Calculated properties

crystal	space group	system	method	remark	E_a of Pd net-transport diffusivity (not tracer) at 300 °C, ∥ c [eV]	log₁₀(D_c / cm² s⁻¹) for net Pd transport at 100 °C (non-tracer)	log₁₀(D_c / cm² s⁻¹) for net Pd transport at 300 °C (non-tracer)	log₁₀(D_c / cm² s⁻¹) for net Pd transport at 400 °C (non-tracer)	D_0 of Pd for net transport (not tracer), ∥ c [cm²/s]	V_a of D_Pd parallel to the c-axis (net-transport diffusivity, not tracer) [atomic volumes]
Pd2Al3	P-3m1	0.2 at.% excess Pd	r2SCAN + transition-state theory with r2SCAN vibrations	this method missed its lab check on diffusion in compounds; a lower path may exist	4.11	-52.3	-33.0	-27.6	2000	0.53